First-principles data

crystal & case & theory & remark & result \\
\hline
amorphous Al$_{2}$O$_{3}$ film between (111)-oriented platinum electrodes & model's 2 Al atoms bonded to three O and one Pt in the amorphous Al2O3 in a stack & PBEsol on r2SCAN geometries & atoms' shifts narrowly missed their lab check; one small model of the interface; the shift's zero is unsure by a few tenths of an eV; the frozen core made Al's shifts 12% off in test molecules & mean Al 2p initial-state CLS with respect to the average line position 3–5.5 Å from the metal in a-Al$_{2}$O$_{3}$ -0.10 eV; lowest Al 2p binding energy shift in the initial-state approximation, relative to the average binding energy in amorphous Al$_{2}$O$_{3}$ at 3–5.5 Å from the metal -0.32 eV; maximum initial-state Al 2p core-level shift relative to the mean line in amorphous Al$_{2}$O$_{3}$ 3 to 5.5 Å from the metal 0.13 eV \\
TiN(001)/a-Al$_{2}$O$_{3}$/TiN(001) stack & model's 5 Al atoms bonded to five O and one N in the amorphous Al2O3 in a stack & PBEsol on r2SCAN geometries & atoms' shifts narrowly missed their lab check; one small model of the interface; the stack has a lower, rebuilt form; the shift's zero is unsure by a few tenths of an eV; the frozen core made Al's shifts 12% off in test molecules & mean Al 2p initial-state CLS with respect to the average line position 3–5.5 Å from the metal in a-Al$_{2}$O$_{3}$ 0.06 eV; lowest Al 2p binding energy shift in the initial-state approximation, relative to the average binding energy in amorphous Al$_{2}$O$_{3}$ at 3–5.5 Å from the metal -0.53 eV; maximum initial-state Al 2p core-level shift relative to the mean line in amorphous Al$_{2}$O$_{3}$ 3 to 5.5 Å from the metal 0.59 eV \\
amorphous Al$_{2}$O$_{3}$ film on a monolayer of MoS$_{2}$ & model's 27 Al atoms bonded to four O in the amorphous Al2O3 in a stack & PBEsol on HSE06+D3(BJ) geometries & atoms' shifts narrowly missed their lab check; one small model of the interface; the frozen core made Al's shifts 12% off in test molecules & mean initial-state Al 2p binding energy shift relative to the average in the amorphous Al$_{2}$O$_{3}$ interior -0.08 eV; lowest initial-state shift ΔE$_{B}$ of the Al 2p level relative to its mean in the interior of the amorphous Al$_{2}$O$_{3}$ -0.71 eV; highest initial-state Al 2p CLS from the average line in the interior of the amorphous Al$_{2}$O$_{3}$ 0.83 eV \\
a-Al$_{2}$O$_{3}$/a-Si$_{3}$N$_{4}$ stack & model's 2 Al atoms bonded to three N and one O in the amorphous Al2O3 in a stack & PBEsol on HSE06 geometries & atoms' shifts narrowly missed their lab check; one small model of the interface; the frozen core made Al's shifts 12% off in test molecules & mean initial-state Al 2p binding energy shift relative to the average in the amorphous Al$_{2}$O$_{3}$ interior -0.75 eV; lowest initial-state shift ΔE$_{B}$ of the Al 2p level relative to its mean in the interior of the amorphous Al$_{2}$O$_{3}$ -1.19 eV; highest initial-state Al 2p CLS from the average line in the interior of the amorphous Al$_{2}$O$_{3}$ -0.31 eV \\
Al2O3 on As-terminated GaAs(001) & model's 18 Al atoms bonded to five O in the amorphous Al2O3 in a stack & PBEsol on HSE06 geometries & atoms' shifts narrowly missed their lab check; one small model of the interface; the frozen core made Al's shifts 12% off in test molecules & mean initial-state Al 2p binding energy shift relative to the average in the amorphous Al$_{2}$O$_{3}$ interior 0.12 eV; lowest initial-state shift ΔE$_{B}$ of the Al 2p level relative to its mean in the interior of the amorphous Al$_{2}$O$_{3}$ -0.19 eV; highest initial-state Al 2p CLS from the average line in the interior of the amorphous Al$_{2}$O$_{3}$ 0.56 eV \\
o-Hf$_{0.5}$Zr$_{0.5}$O$_{2}$(100) on a-Al$_{2}$O$_{3}$ & model's 20 Al atoms bonded to five O in the amorphous Al2O3 in a stack & PBEsol on HSE06 geometries & atoms' shifts narrowly missed their lab check; one small model of the interface; the alloy is an ordered stand-in; the frozen core made Al's shifts 12% off in test molecules & mean initial-state Al 2p binding energy shift relative to the average in the amorphous Al$_{2}$O$_{3}$ interior 0.07 eV; lowest initial-state shift ΔE$_{B}$ of the Al 2p level relative to its mean in the interior of the amorphous Al$_{2}$O$_{3}$ -0.27 eV; highest initial-state Al 2p CLS from the average line in the interior of the amorphous Al$_{2}$O$_{3}$ 0.62 eV \\